r²SCAN+rVV10//rev-vdW-DF2 predicts that CH$_{3}$CH(CH$_{3}$)OH* → CH$_{3}$C(CH$_{3}$)OH* + H*, Ru(0001), 1.9 chd nm⁻² precoverage (1.59 nm² cell, chd: 1,3-cyclohexadiene) (remark: the same calculation in rev-vdW-DF2 missed its lab check on clean surfaces' barriers; any barrier to entering the layer is left out) has a transition-state energy referenced to the vapor-phase reactant of -0.01 eV.